First-principles data

Calculations on Mn→Al substitution (Mn in place of Al) at the Σ3 (111)[1-10] symmetric tilt GB in CsCl-structure NiAl (most stable site, one solute atom per 0.57 nm²) with r2SCAN yield a shortest Mn-Ni distance from the solute of 2.62 Å, a shortest Mn-Al distance from the solute of 2.90 Å, a Bader charge of the Mn solute of 0.67 e, a Hirshfeld magnetic moment of the Mn solute of 3.87 μB and a Voronoi volume of the Mn solute of 14.1 Å³.